{"formula": "ZrWVN2", "sg": "Cc", "xc": "vdW-DF-cx", "average DOS within approximately ±0.2 eV of the Fermi level [states/eV per atom]": 0.499}
{"formula": "Ti2Ta5Nb", "sg": "I4/mmm", "xc": "r2SCAN meta-GGA", "average DOS within approximately ±0.2 eV of the Fermi level [states/eV per atom]": 1.537}
{"formula": "TiVNb2N2", "sg": "Imm2", "case": "at the lattice parameters of TiVMo2N2", "xc": "r2SCAN+SOC", "average DOS within approximately ±0.2 eV of the Fermi level [states/eV per atom]": 0.679}
{"formula": "YTiPO", "sg": "P4/nmm", "xc": "DFT-LDA", "average DOS within approximately ±0.2 eV of the Fermi level [states/eV per atom]": 0.446}